Within r2SCAN with HSE06 band edges, an Al_Hf center in tetragonal perovskite strontium hafnate (remark: further charges may be stable; The perfect crystal gains by a distortion that a defect or a carrier set off in another calculation, so it is probably unstable at 0 K, and these numbers are for the undistorted form) is found to have a number of unpaired electrons (q = +1) of 0.00, a number of unpaired electrons (q = 0) of 1 and a number of unpaired electrons (q = -1) of 0.00. A N_S center in wurtz-stannite Cu2CdSiS4 (2a site at (0, 0.71, 0.34)) was studied in r2SCAN with HSE06 band edges (remark: further charges may be stable), where its number of unpaired electrons (q = 0) equals 1 and its number of unpaired electrons (q = -1) equals 0.00. Within r2SCAN with HSE06 band edges, a Zr_Sc center in ScAl7N8 [Cm, no. 8] (remark: further charges may be stable) is found to have a number of unpaired electrons (q = +1) of 0.00 and a number of unpaired electrons (q = 0) of 1. A Ca_i center in Ca2Zr3O8 [C2/m, no. 12] was studied in r2SCAN with HSE06 band edges (remark: further charges may be stable), where its number of unpaired electrons (q = +2) equals 0.00 and its number of unpaired electrons (q = +1) equals 1.